Simulation summary

karelianite (V2O3), pressurized to 9 GPa
functional: DFT-r2SCAN
net spin moment: 0.80 Bohr magnetons per atom

Pt6MnCr (space group P4/mmm), under biaxial strain of +2% in the (110) plane, other dimensions fixed
functional: r²SCAN-L
net spin moment: 0.93 Bohr magnetons per atom

Co7Ta (space group Fm-3m)
functional: DFT (LDA)
net spin moment: 0.98 Bohr magnetons per atom

ordered MoZrS2.5Te1.5 (space group P3m1), keeping the Mo2W2S5Te3 lattice
functional: DFT (LDA)
net spin moment: 0.00 Bohr magnetons per atom